Computed values

crystal & symmetry & system & method & result & observed \\
\hline
Co$_{8}$RhRu & P3m1, No. 156 & +2% strain applied along the [11$\bar{2}$0] axis & DFT (PBE) & lattice constant a 2.569 Å; lattice constant c 20.20 Å; density 9.587 g/cm³; mean distance to the nearest neighbour 2.488 Å; shortest distance from Rh to its first shell of neighbours 2.569 Å; longest distance from Rh to its first shell of neighbours 2.622 Å & - \\
FeNi2O4 & Fd-3m & - & PBE+U & lattice constant a 8.361 Å & - \\
Mo$_{2}$NbTa & Pmmm, No. 47 & - & DFT (PBEsol) & lattice constant a 3.196 Å; lattice constant b 4.457 Å; lattice constant c 4.578 Å; density 11.86 g/cm³; mean distance to the nearest neighbour 2.742 Å; shortest distance from Nb to its first shell of neighbours 2.742 Å & - \\
Pt$_{2}$NiMnO$_{6}$ & Pbam, No. 55 & - & PBE+U & lattice constant a 7.030 Å; lattice constant b 9.974 Å; lattice constant c 3.228 Å & - \\
HfSiC$_{2}$ & R3m, No. 160 & +1.5% strain applied along the [1$\bar{1}$00] axis & DFT (PBE) & lattice constant a 3.344 Å; lattice constant c 16.74 Å; density 7.151 g/cm³; mean distance to the nearest neighbour 1.977 Å; shortest distance from Hf to its first shell of neighbours 2.110 Å; longest distance from Hf to its first shell of neighbours 2.222 Å & - \\
MgCd3Zn4O8 & Pm & +2.25% uniaxial strain along [001] & DFT (PBEsol) & lattice constant a 5.771 Å; lattice constant b 3.321 Å; lattice constant c 11.24 Å; density 5.791 g/cm³; mean distance to the nearest neighbour 2.020 Å; shortest distance from O to its first shell of neighbours 1.948 Å & - \\
Hg$_{4}$GeS$_{6}$ & Cc, No. 9 & biaxially strained by +1.5% in the (001) plane & DFT (PBE) & lattice constant a 12.88 Å; lattice constant b 7.457 Å; lattice constant c 12.60 Å; density 6.244 g/cm³; mean distance to the nearest neighbour 2.416 Å; shortest distance from Ge to its first shell of neighbours 2.218 Å & unstrained Hg4GeS6 (low-temperature monoclinic, Cc): density 6.88 g/cm³ \\
GaInCdO$_{4}$ & Imma, No. 74 & - & DFT (PBE) & lattice constant a 6.282 Å; lattice constant b 6.499 Å; lattice constant c 9.051 Å; density 6.488 g/cm³; mean distance to the nearest neighbour 2.088 Å; shortest distance from Cd to its first shell of neighbours 2.194 Å & - \\
TaBaO$_{3}$ & Pm$\bar{3}$m, No. 221 & biaxially strained by -1.5% in the (111) plane & DFT (PBE) & lattice constant a 4.100 Å; density 8.831 g/cm³; mean distance to the nearest neighbour 2.214 Å; shortest distance from Ba to its first shell of neighbours 2.870 Å; longest distance from Ba to its first shell of neighbours 2.928 Å; strain normal to the (111) plane 1.512 % & - \\
Ta3Ru2 & P4/mmm & at 4.5 GPa & DFT (PBEsol) & lattice constant a 3.167 Å; lattice constant c 15.60 Å; density 15.82 g/cm³; mean distance to the nearest neighbour 2.721 Å; shortest distance from Ta to its first shell of neighbours 2.700 Å; longest distance from Ta to its first shell of neighbours 3.266 Å & - \\
Zn$_{2}$ScSe$_{3}$F & P$\bar{6}$m2, No. 187 & P = 8 GPa & r2SCAN meta-GGA & lattice constant a 3.681 Å; lattice constant c 9.749 Å; density 6.266 g/cm³; mean distance to the nearest neighbour 2.447 Å; shortest distance from Se to its first shell of neighbours 2.569 Å; longest distance from Se to its first shell of neighbours 2.872 Å & - \\
NaLaTi2O6 & Amm2 & +1.2% biaxial strain in the (010) plane & DFT (PBEsol) & lattice constant a 7.886 Å; lattice constant b 5.397 Å; lattice constant c 5.511 Å; density 5.006 g/cm³; mean distance to the nearest neighbour 2.079 Å; shortest distance from Na to its first shell of neighbours 2.699 Å & - \\